Computed values

DFT (PBEsol) run on BaAg2Ge2 (I4/mmm), (100) surface, 9.1 Å film finished: density of states within about 0.2 eV of the Fermi energy = 0.432 states/eV per atom
DFT (PBEsol) run on Cr2RhN (R3m), (11-20) surface, 4.0 Å film finished: density of states within about 0.2 eV of the Fermi energy = 1.365 states/eV per atom
TASK run on YB2C2 (I4/mcm), (101) surface, 10.6 Å film finished: density of states within about 0.2 eV of the Fermi energy = 0.177 states/eV per atom
r2SCAN meta-GGA run on FePd3(11-20) surface (#166), film thickness 8.2 Å finished: density of states within about 0.2 eV of the Fermi energy = 0.739 states/eV per atom, spin polarisation near the Fermi level = -52.37 %, maximum site-projected spin moment = 3.414 μ_B